With r2SCAN, we obtain for trigonal TiP₂Se₃S₃ [P3̄, #147] a crystal density of 3.19 g/cc, an E_compound − E_competing phases of 14 meV/atom and a cohesive energy of 3.70 eV per atom.
Calculations on monoclinic BaFe₃O₆ [C2/m, #12] with r2SCAN+U yield a crystal density of 4.58 g/cc and an E_compound − E_competing phases of 94 meV/atom.
Calculations on tetragonal MnCu₃Ge [P4/nmm, #129] with PBE yield a crystal density of 7.82 g/cc, an E_compound − E_competing phases of 135 meV/atom, a cohesive energy of 3.55 eV per atom and a Fermi-level density of states of 0.45 per eV per atom.
Calculations on monoclinic Ba₂LaBiO₆ [P2₁/c, #14] with PBE yield a crystal density of 6.85 g/cc, an E_compound − E_competing phases of -64 meV/atom and a cohesive energy of 5.29 eV per atom.